Simulation summary

With r²SCAN, we obtain for a neutral Li(i) center in SnSiO3 (space group R-3, No. 148) (30 atoms per supercell) a displacement d_max of the most displaced host atom of 0.162 Å.